Calculated properties

the gas-phase reaction Mo(PF3)3 → Mo(PF3)2 + PF3 | PBE0-D3(BJ) | interatomic distance from molybdenum to the phosphorus atom of the leaving ligand in the reactant: 2.197 Å | total Wiberg-Mayer bond index to the leaving ligand: 1.25 | reciprocal of the compliance constant of the bond that breaks: 289 N/m | Σq_Bader over the atoms of the leaving ligand, reactant state: -0.18 e | electronic bond dissociation energy without fragment relaxation: 284 kJ mol⁻¹
gas-phase reaction Mo(PF3)5 → Mo(PF3)4 + PF3 | PBE0-D3(BJ) | interatomic distance from molybdenum to the phosphorus atom of the leaving ligand in the reactant: 2.350 Å | total Wiberg-Mayer bond index to the leaving ligand: 0.73 | reciprocal of the compliance constant of the bond that breaks: 163 N/m | Σq_Bader over the atoms of the leaving ligand, reactant state: -0.10 e | electronic bond dissociation energy without fragment relaxation: 195 kJ mol⁻¹
gas-phase reaction Mo(PF3)6 → Mo(PF3)5 + PF3 | PBE0-D3(BJ) | interatomic distance from molybdenum to the phosphorus atom of the leaving ligand in the reactant: 2.347 Å | total Wiberg-Mayer bond index to the leaving ligand: 0.72 | reciprocal of the compliance constant of the bond that breaks: 180 N/m | Σq_Bader over the atoms of the leaving ligand, reactant state: -0.10 e | electronic bond dissociation energy without fragment relaxation: 213 kJ mol⁻¹
gas-phase reaction Mo(PF3)4 → Mo(PF3)3 + PF3 | PBE0-D3(BJ) | interatomic distance from molybdenum to the phosphorus atom of the leaving ligand in the reactant: 2.345 Å | total Wiberg-Mayer bond index to the leaving ligand: 0.75 | reciprocal of the compliance constant of the bond that breaks: 152 N/m | Σq_Bader over the atoms of the leaving ligand, reactant state: -0.12 e | electronic bond dissociation energy without fragment relaxation: 180 kJ mol⁻¹
gas-phase reaction MoCl5(PH3) → MoCl5 + PH3 | PBE0-D3(BJ) | interatomic distance from molybdenum to the phosphorus atom of the leaving ligand in the reactant: 2.585 Å | total Wiberg-Mayer bond index to the leaving ligand: 0.50 | reciprocal of the compliance constant of the bond that breaks: 94 N/m | Σq_Bader over the atoms of the leaving ligand, reactant state: 0.25 e | electronic bond dissociation energy without fragment relaxation: 120 kJ mol⁻¹